amorphous HfO2 with 6.7 F per nm², surface Hf atom (bonded to 5 O and F, and to C of the adsorbate; 3.3 Å below the adsorbate-free surface's top heavy atom) beside intact adsorbed AlMe3, coverage 0.84 per nm²
functional: HSE06 ΔSCF on r2SCAN+rVV10 geometries
remark: its lab check passed, but had no case like this; one small patch, and a learned potential made the glass; the surface is metastable, as it has a lower form; its calibration, in a metal, may not carry over; less sure for a transition metal in a compound
core-level Hf 4f7/2 binding energy (from the vacuum level of the adsorbate-free surface, calibrated to one measured line): 22.71 eV

α-cristobalite SiO2(101) with 4.9 F per nm², Hf atom (bonded to 4 N, and to F of the surface) of intact adsorbed Hf(NEtMe)4, coverage 0.61 per nm²
functional: PBEsol ΔSCF on r2SCAN+rVV10 geometries
remark: its lab check passed, but had no case like this; its calibration, in a metal, may not carry over; less sure for a transition metal in a compound
core-level Hf 4f7/2 binding energy (from the vacuum level of the adsorbate-free surface, calibrated to one measured line): 20.98 eV

bare Al(111), Hf atom (bonded to 4 N, and to 2 Al of the surface) of intact adsorbed Hf(NEtMe)4, coverage 0.69 per nm²
functional: r2SCAN ΔSCF on r2SCAN+rVV10 geometries
remark: its lab check passed, but had no case like this; its calibration, in a metal, may not carry over; less sure for a transition metal in a compound
core-level Hf 4f7/2 binding energy (from the Fermi level, calibrated to one measured line): 15.92 eV

hydroxylated monoclinic ZrO2(-111) surface (4.5 bridging OH/nm²), Hf atom (bonded to 6 C and 2 Cl, and to 2 O of the surface) of intact adsorbed HfCp2Cl2, surface coverage 0.75 nm⁻²
functional: HSE06 ΔSCF on r2SCAN+rVV10 geometries
remark: its lab check passed, but had no case like this; partly dissociated, with a bond stretched by over 18%; its calibration, in a metal, may not carry over; at best metastable, as a reacted form is lower; a bond of the surface opens; less sure for a transition metal in a compound
core-level Hf 4f7/2 binding energy (from the vacuum level of the adsorbate-free surface, calibrated to one measured line): 21.18 eV